Calculated properties

r2SCAN+rVV10 with HSE06 band edges predicts that interstitial W in ordered InAs0.25P0.75 [P-43m, #215] (ordered alloy, under the most favorable growth conditions for the defect, Δμ_W = -0.17 eV relative to the elemental phase) (remark: a lower state may be missing; not checked against measurements) has a formation energy with Fermi level at valence band top (charge +3) of 3.36 eV, a formation energy with Fermi level at valence band top (charge +2) of 3.71 eV, a formation energy with Fermi level at valence band top (charge +1) of 4.46 eV, a formation energy with Fermi level at valence band top (charge 0) of 5.50 eV, a formation energy with Fermi level at valence band top (charge -1) of 7.30 eV and a formation energy with Fermi level in mid gap of 4.86 eV.
r2SCAN with HSE06 band edges predicts that Ge on Al's site in GaAl7N8 [Cm] (an ordered alloy, on the 4b site with 4 N neighbours at a mean 1.89 Å, in the growth that favours it most, with chemical potentials relative to the elements of 0 eV for Ge and -2.23 eV for Al) (remark: not checked against measurements) has a formation energy with Fermi level at valence band top (charge +1) of -1.94 eV, a formation energy with Fermi level at valence band top (charge -1) of 7.51 eV, a formation energy with Fermi level at valence band top (charge -2) of 13.40 eV and a formation energy with Fermi level in mid gap of 0.67 eV.
r2SCAN with HSE06 band edges + a polaron self-interaction correction gives interstitial Ru in alpha-gallium mononitride (at the chemical-potential limit giving the lowest formation energy, Δμ(Ru) = -0.79 eV (elemental reference)) (remark: a lower state may be missing; not checked against measurements) a formation energy with Fermi level at valence band top (charge +1) of 6.58 eV.
r2SCAN with HSE06 band edges predicts that O-site P in tetragonal perovskite lead(II) titanate (at the 1b Wyckoff position, CN = 1 (Ti), d_avg = 1.76 Å, growth conditions most favourable for incorporation, Δμ(P) = -2.64 eV, Δμ(O) = -2.69 eV, zero = pure element) (remark: an unsure finite-size correction; a lower state may be missing; not checked against measurements) has a formation energy with Fermi level at valence band top (charge +7) of -5.55 eV and a formation energy with Fermi level in mid gap of 5.15 eV.
r2SCAN with HSE06 band edges predicts that interstitial Pd in wurtzite AlN [P63mc] (in the growth that favours it most, with chemical potentials relative to the elements of -0.13 eV for Pd) (remark: a lower state may be missing; the defect may not keep this charge in a larger cell; not checked against measurements) has a formation energy with Fermi level at valence band top (charge -3) of 24.83 eV.
r2SCAN with HSE06 band edges gives S on O's site in WO3 [P21/c] (on the 4e site with 2 W neighbours at a mean 1.97 Å, in the growth that favours it most, with chemical potentials relative to the elements of 0 eV for S and -2.18 eV for O) (remark: a lower state may be missing; not checked against measurements) a formation energy with Fermi level at valence band top (charge +5) of -8.87 eV, a formation energy with Fermi level at valence band top (charge +4) of -7.48 eV, a formation energy with Fermi level at valence band top (charge +1) of -0.50 eV and a formation energy with Fermi level at valence band top (charge 0) of 1.43 eV.
r2SCAN+rVV10 with HSE06 band edges gives interstitial B in zinc blende indium monophosphide (at the chemical-potential limit giving the lowest formation energy, Δμ(B) = -0.28 eV (elemental reference)) (remark: a lower state may be missing; not checked against measurements) a formation energy with Fermi level at valence band top (charge +3) of 2.25 eV, a formation energy with Fermi level at valence band top (charge +2) of 2.79 eV, a formation energy with Fermi level at valence band top (charge +1) of 2.93 eV, a formation energy with Fermi level at valence band top (charge 0) of 4.23 eV, a formation energy with Fermi level at valence band top (charge -1) of 5.71 eV and a formation energy with Fermi level at valence band top (charge -2) of 7.58 eV.
r2SCAN with HSE06 band edges predicts that Mg-site Si in sellaite (magnesium difluoride) (growth conditions chosen to minimise the dopant's formation energy, chemical potentials of 0 eV (Si) and -2.82 eV (Mg) referenced to the elements) (remark: an unsure finite-size correction; not checked against measurements) has a formation energy with Fermi level at valence band top (charge +2) of -9.19 eV and a formation energy with Fermi level in mid gap of 0.28 eV.